We ran r2SCAN on r2SCAN+rVV10 geometries on a surface Cu atom (bonded to 2 H and 8 Cu; 0.1 Å above the adsorbate-free surface's top heavy atom) beside the adsorbed product of the step H2 → H* + H* (H2 dissociates at a bond to H) on clean Cu(100) surface (coverage 0.99 per nm²) (remark: the product may have lower forms) and found that its ground-state Bader charge of Cu is 0.14 e and its final-state Bader charge of Cu, including the core-hole charge is 0.63 e.